First-principles data

[DFT-PBE] ClO3Rb [No. 160] (remark: doubtful): c lattice constant = 9.231 Å; vs measured: a = 6.09, c = 8.13 Å (G0_7 type)
[DFT (r2SCAN)] Al4GaAs5 [Cm] (remark: doubtful: the result may have an error that comes from the set-up or the analysis): electron effective mass = 0.18 mₑ
[EAM (force field)] Cu3Ni(110) surface [No. 47], film 8.2 angstroms in thickness: surface energy per unit area = 2.19 J m⁻²
[r2SCAN+D3(BJ)] HfSe2Te2Ti [No. 6], atomically thin sheet, 1L: calculated E_gap = 0.00 eV
[revTPSS] GeSi5 [No. 156] (remark: doubtful: it includes the strain energy of another functional's geometry): formation energy per atom = 0.01 eV/atom
[PET-OMat-S (machine-learned potential)] Co9Nb2Ti [No. 65]: G_Hill = 106.5 GPa, VRH-averaged elastic modulus E = 271.8 GPa, max. Γ phonon freq. (computed cell) = 262.0 1/cm
[EAM (force field)] AuPd(110) surface [No. 221], film 13.7 angstroms in thickness: surface energy per unit area = 1.24 J m⁻²
[PET-OMat-S+D3(BJ) (machine-learned potential)] molybdenite (moly disulfide) [No. 194], neutral vacant molybdenum site (VMo), S-rich environment, 24 atoms per supercell: defect formation energy = 3.63 eV